First-principles data

bcc Cr(110)/cubic CdS(110)
functional: r2SCAN+rVV10
minimum atom–atom distance between film and substrate: 2.38 angstrom
dipole-induced potential shift at the interface: 0.53 eV

marcasite-type CuSe<sub>2</sub>(010) contact on rhombohedral KLaO<sub>2</sub>(10-14)
functional: r2SCAN+rVV10 with HSE06 band edges
remark: this method failed a lab check: a barrier's change between two metals on one substrate
n-type barrier height: 3.44 eV
p-type barrier height: 1.69 eV

orthorhombic AlGaN<sub>2</sub>(100)/cubic CoSi<sub>2</sub>(110), which rearranged
functional: r2SCAN+rVV10
remark: this method missed its lab check
bulk static ε<sub>zz</sub> of the film material (z along the film normal): 8.63
ion-clamped dielectric constant of the film's bulk crystal perpendicular to the film plane: 4.74

Cr<sub>3</sub>Si/Si(001) interface, with In segregated at the interface
functional: r²SCAN
interfacial energy γ: 1.81 J m⁻²

ScPt on c-BN(001)
functional: r2SCAN with HSE06 band edges
remark: this method failed its lab check
n-type barrier height: 3.13 eV
p-type barrier height: 2.66 eV

Pd<sub>5</sub>In<sub>3</sub>/InGaP<sub>2</sub>(110) interface
functional: r²SCAN
interfacial energy γ: 0.57 J m⁻²

cubic VN(100)/orthorhombic SrHfO<sub>3</sub>(010)
functional: r2SCAN+rVV10
remark: this method failed a lab check: work of separation
work of separation (WoS): 2.24 J m⁻²

Ge in place of Ga at the interface of Pd(001) on GaAs(001), 1.56×10¹⁴ per cm²
functional: HSE
remark: an idealized interface; the same calculation in r2SCAN failed its lab check on Si and Ge
energy for Ga-site substitution in the GaAs interior with respect to the main interfacial site: 1.37 eV
energy on the Ga site in the third GaAs atomic layer relative to the main interface site: 0.53 eV
E(Ga site, 1st atomic layer of GaAs) − E(main interface site): 0.00 eV